Computed values

Q: What does HSE06 give for HfWGe₂Si₂ (No. 99)?
A: The density of electronic states g(E) within roughly 0.2 eV on either side of the Fermi level is 0.219 states/eV per atom.

Task: estimate the LDA result for Pt₂AgGa (No. 139).
Answer: density of electronic states g(E) within roughly 0.2 eV on either side of the Fermi level 0.263 states/eV per atom and average Fermi velocity 9.784 10⁵ m/s

Q: What does SOGGA give for stannic sulfide (No. 140)?
A: The density of electronic states g(E) within roughly 0.4 eV on either side of the Fermi level is 0.077 states/eV per atom.

Q: What does r²SCAN give for K2GeCl6 (I4/m) (remark: without LO-TO splitting)?
A: The maximum zone-center phonon frequency (no LO-TO splitting) is 315 1/cm.

Q: What does MS1 give for NaGaS₂ (No. 140)?
A: The me* is 0.27 m_e.

Q: What does r²SCAN give for Ca₃Ta₂O₈ (No. 166)?
A: The theoretical density is 5.391 g cm⁻³, the average nearest-neighbor distance ⟨dNN⟩ is 1.946 angstrom, the lattice parameter a is 5.899 angstrom, the lattice parameter c is 18.71 angstrom and the Ca-site bond distance averaged over the first neighbor shell is 2.363 angstrom.

Task: estimate the PBEsol on HSE06 bands+SOC result for ordered Sr₀.₅Ca₀.₅S (No. 123) (+1.5% biaxial strain parallel to (001)).
Answer: isotropically averaged electron mobility μe at 300 K 46.71 cm²/Vs, electron mobility μn (avg. in strained plane, T = 300 K) 48.41 cm²/Vs and out-of-plane electron mobility at 300 K under in-plane strain 43.31 cm²/Vs

Task: estimate the HISS result for Cd₅SnS₅Te (No. 156) (remark: without LO-TO splitting).
Answer: maximum zone-center phonon frequency (no LO-TO splitting) 269 1/cm

Q: What does r²SCAN give for Sr2ZnCdO2Te2 (Cm)?
A: The lattice parameter a is 14.13 angstrom, the b-axis lattice constant is 4.312 angstrom, the lattice parameter c is 6.575 angstrom, the theoretical density is 5.314 g cm⁻³, the average nearest-neighbor distance ⟨dNN⟩ is 2.309 angstrom and the ∠(a, c) of the conventional cell is 92.55 °.

Q: What does DD-RSH-CAM give for Y2Ge2O7 (C2/m) (+2% biaxial strain in the (001) plane, other dimensions held)?
A: The calculated bandgap is 7.70 eV.

Q: What does r²SCAN+SOC give for Ge₂Sn₃Si₂C (No. 38)?
A: The V/N is 23.2 A^3/atom.

Q: What does PBEsol give for Rh₃Zn (No. 47)?
A: The λe-ph is 0.319 and the electron mean free path (EMFP) at 300 K is 5.571 nm.

Task: estimate the LDA result for Ba₂PCl (No. 166).
Answer: calculated bandgap 0.83 eV

Q: What does MACE-MPA-0 (machine-learned potential) give for tristrontium aluminate (No. 139) (remark: without LO-TO splitting)?
A: The maximum zone-center phonon frequency (no LO-TO splitting) is 706 1/cm.

Q: What does PBEsol give for MgZnAl (No. 107)?
A: The electrical resistivity at 300 K is 5.3 μΩ cm.

Q: What does TPSS give for Sr₂ZnIn₃ (No. 8)?
A: The density of electronic states g(E) within roughly 0.2 eV on either side of the Fermi level is 0.367 states/eV per atom.

Task: estimate the r²SCAN result for MgHfN2 (R-3m).
Answer: heat of formation -1.76 eV per atom

Q: What does mBEEF give for MgAgAl4 (C2/m) (+0.8% biaxial strain in the (001) plane)?
A: The V/N is 16.9 A^3/atom.

Q: What does r²SCAN give for TiRh₂Zn (No. 225)?
A: The density of electronic states g(E) within roughly 0.2 eV on either side of the Fermi level is 0.140 states/eV per atom, the isotropically averaged Drude plasma energy is 2.410 eV and the ρ × λ (directional average) is 46.22 10⁻¹⁶ Ω m².

Task: estimate the SevenNet-l3i5 (machine-learned potential) result for TiV4W (F-43m).
Answer: bulk elastic modulus 184 GPa

Q: What does revM06 give for CdBeSeTe (No. 156)?
A: The calculated lowest direct band-gap energy E_dir is 2.818 eV.

Q: What does r²SCAN give for magnesium carbonate (No. 150) ([0001] axis strained uniaxially by +1%)?
A: The ⟨ε⊥⟩ is -0.169 %.

Q: What does r²SCAN give for HfAu₂ (No. 191) (in the HfCu₂ lattice) (remark: without LO-TO splitting)?
A: The maximum zone-center phonon frequency (no LO-TO splitting) is 289 1/cm.

Task: estimate the PBEsol result for Ca4SeTe3 (Cmmm) (+3% uniaxial strain along [010], other dimensions held).
Answer: lowest zone-centre optic mode frequency (negative when imaginary) 59.06 1/cm, direction-averaged optical dielectric constant 6.563 and long-wavelength index of refraction (isotropic average) 2.562